hexagonal Y<sub>3</sub>CuSnS<sub>7</sub> (P6<sub>3</sub>, #173) by r²SCAN+SOC → computed lowest direct bandgap 1.870 eV
SnPb2SSe2 (P-3m1) by PBE0 → computed lowest direct bandgap 0.963 eV